Simulation summary

We ran DFT (r2SCAN) on Tl3Bi3Te5Se (Cm) and found that its incompressibility is 30 GPa. When PbCdSnS3 (Imm2) is calculated with hybrid DFT (HSE06), the calculated minimum vertical band gap is 1.323 eV. When CoMgGe (P4/nmm) is calculated with vdW-DF2, the electronic DOS in a window of about ±0.2 eV centered on the Fermi energy is 0.586 states/eV per atom. We ran hybrid DFT (HSE06) on Mn2Ir4TlAl (P4/mmm) (remark: not the ground state) and found that its electronic DOS in a window of about ±0.2 eV centered on the Fermi energy is 0.419 states/eV per atom, its spin polarization P close to the Fermi level is 36.92 % and its largest single-site spin moment (m_max) is 4.334 μB. When Ba2AgAuIn (Imm2) (+2.4% [010] uniaxial strain, lateral dimensions fixed) is calculated with DFT (PBEsol), the calculated band gap is 0.00 eV. When Co2FePtNi2 (P4mm) is calculated with MACE-MPA-0 (machine-learned potential), the incompressibility is 202 GPa. We ran DFT (r2SCAN) on Ir7Al3 (C2/m) (+1% biaxial strain in the (010) plane) and found that its electronic DOS in a window of about ±0.2 eV centered on the Fermi energy is 0.508 states/eV per atom, its ΔE vs. the undeformed cell is 3.728 meV/atom and its mean biaxial stress (tension positive) is 4.106 GPa. When KPdAu3C6N6 (P312) is calculated with vdW-DF3-opt2 (remark: doubtful: it includes the strain energy of another functional's geometry), the ΔH_f is 0.34 eV per atom. When MnCrP2 (P63/mmc) is calculated with hybrid DFT (HSE06) (remark: doubtful; without LO-TO splitting), the highest-frequency Γ mode without LO–TO splitting is 283 cm⁻¹. We ran hybrid DFT (HSE06) on IrPt4Ni3 (I4/mmm) and found that its ΔH_f is -0.22 eV per atom. When Ba2SrScO6 (Fm-3m) (at 2 GPa) is calculated with DFT (r2SCAN), the volume per atom is 16.5 Å^3/atom. We ran DFT (PBEsol) on Zr2Ti2Si3 (C2/m) and found that its volume per atom is 16.6 Å^3/atom.